Simulation summary

Compound	Space group	Case	Theory	Remark	Result
SrCaRu2O6	#44	-	DFT-LDA	-	net spin moment 0.10 μ_B/atom
W5MoN6	#44	-	PET-OMAD-S (machine-learned potential)	-	lowest zone-centre optic mode frequency (negative when imaginary) 72.54 cm⁻¹
Ga3As2Sb	#8	-	r²SCAN	-	mean atomic volume 24.8 Å³ per atom
Al5In3P2As2Sb4	#8	-	r²SCAN	doubtful: it includes the strain energy of another functional's geometry	formation energy from the elements -0.35 eV atom⁻¹
MgCu2-type ZrV2	-	-	AM05	-	electronic density of states near the Fermi level (within about 0.2 eV) 2.099 states/eV per atom
TiWCN	R3m	-	GGA-PBEsol	-	formation energy from the elements -0.80 eV atom⁻¹
SnCuO2	#99	-	DFT-LDA	-	electronic density of states near the Fermi level (within about 0.2 eV) 0.492 states/eV per atom; mean Fermi velocity ⟨vF⟩ 3.068 10⁵ m/s
ordered Hf0.25Ti0.75Si	#47	biaxially strained by +4.5% in the (010) plane	GGA-PBE	doubtful: the k-mesh, or the interpolation on it, may be too coarse	electronic density of states near the Fermi level (within about 0.2 eV) 0.524 states/eV per atom
hexagonal Mg2Ni	-	(11-20) biaxial strain, ε∥ = +1%, ε⊥ = 0	r²SCAN	-	electronic density of states near the Fermi level (within about 0.4 eV) 0.483 states/eV per atom
T-La2CuO4	#139	biaxially strained by +2% in the (001) plane	GGA-PBE	-	strain energy Es 7.132 meV/atom; average in-plane stress (tensile positive) 4.189 GPa
Sc3InAl2N6	#5	under uniaxial strain of -1% in the [001] direction	r²SCAN	-	mean atomic volume 10.6 Å³ per atom
CoNi2Cu	#12	biaxially strained by -1% in the (001) plane	EAM (force field)	-	strain energy Es 1.825 meV/atom; average in-plane stress (tensile positive) -2.662 GPa
AuCu2Sn	Pmmn	+3.38% shear strain between [001] and [010]	r²SCAN	-	electronic density of states near the Fermi level (within about 0.2 eV) 0.250 states/eV per atom; strain energy Es 1.116 meV/atom; shear component of the stress tensor 0.722 GPa
ordered GeS0.5Se0.5	#38	-	DFT-LDA	-	lowest zone-centre optic mode frequency (negative when imaginary) -127.1 cm⁻¹
CsK2	#194	-	GGA-PBE	doubtful: it includes the strain energy of another functional's geometry	formation energy from the elements 0.02 eV atom⁻¹
Pd3Nb2Te8	#55	-	r2SCAN+rVV10	doubtful: it includes the strain energy of another functional's geometry	formation energy from the elements -0.47 eV atom⁻¹
Ba2ZrHfO6	#225	-	GGA-PBEsol	-	average electron effective mass 0.48 m0
ordered In0.75Ga0.25N	#215	biaxially strained by +1.5% in the (001) plane	PW91	-	calculated E_gap 0.00 eV
LiCaAlAs2	#47	-	GGA-PBE	-	ρ_calc 2.761 g/cm^3; avg. NN distance rNN 2.679 Å; lattice constant a 3.969 Å; lattice parameter b 5.094 Å; c-axis lattice parameter 6.659 Å; average of the 4 shortest interatomic distances from the As site 2.590 Å
In2B2P3As	#160	-	optB88-vdW	doubtful: it includes the strain energy of another functional's geometry	formation energy from the elements 0.17 eV atom⁻¹
CaSnO2	#99	-	HSE06@PBE	-	calculated min. direct gap 2.432 eV
Ni2AuSn	Cmcm	-	GGA-PBE	-	electronic density of states near the Fermi level (within about 0.2 eV) 0.529 states/eV per atom
Hf2Rh3Zn3	#99	biaxially strained by +1% in the (001) plane	PET-OMAD-S (machine-learned potential)	-	strain energy Es 1.900 meV/atom; average in-plane stress (tensile positive) 2.003 GPa
PdPt3O3Te	#6	-	r²SCAN	-	formation energy from the elements -0.21 eV atom⁻¹